Calculated properties

Al8Mo3 (C2/m), point defect Au_Mo (11-fold site), dopant: Au, 11.1% by r2SCAN meta-GGA → lattice constant a 9.096 Å, lattice constant b 3.676 Å, lattice constant c 10.08 Å, mean distance from the doped site to its 11 nearest neighbours 2.796 Å, change in volume per atom 0.617 %
CdS (R3m) by HSE06 hybrid DFT → lattice constant a 4.167 Å, lattice constant c 30.52 Å, density 4.705 g/cm³, mean distance to the nearest neighbour 2.548 Å, shortest distance between two atoms 2.547 Å; vs lab value: CdS (wurtzite, zincblende): density 4.82 g/cm³ (300 K)
SrAgAl6 (P4/mmm) by r2SCAN meta-GGA → lattice constant a 4.407 Å, lattice constant c 8.519 Å
cubic TiSrO3 by r2SCAN meta-GGA → lattice constant a 3.907 Å; vs lab value: a = 3.905 Å (perovskite, 298 K)
Nb6CN2 (P312), As substituting for N (site 2 of 2), 1 in 6 by r2SCAN meta-GGA → lattice constant a 5.444 Å, lattice constant c 5.032 Å, mean distance from the doped site to its 6 nearest neighbours 2.421 Å, change in volume per atom 5.404 %
ordered In0.5Ga0.5P0.5As0.5 (P-4m2), point defect Sb_P (next to 4 In), substituted fraction x = 1/8 by r2SCAN meta-GGA → lattice constant a 4.108 Å, lattice constant c 11.71 Å, mean distance from the doped site to its 4 nearest neighbours 2.735 Å, change in volume per atom 2.083 %
AlGa5P3As3 (P3m1), point defect Hg_Ga (site 1 of 5), substituted fraction x = 1/15 by r2SCAN meta-GGA → lattice constant a 3.939 Å, lattice constant c 19.43 Å, mean distance from the doped site to its 4 nearest neighbours 2.571 Å, change in volume per atom 1.074 %
ZrTiSe4 (P2/m), Sc substituting for Ti, 1 in 4 by r²SCAN+D3(BJ) → lattice constant a 6.021 Å, lattice constant b 3.704 Å, lattice constant c 6.406 Å, mean distance from the doped site to its 6 nearest neighbours 2.683 Å, change in volume per atom 0.586 %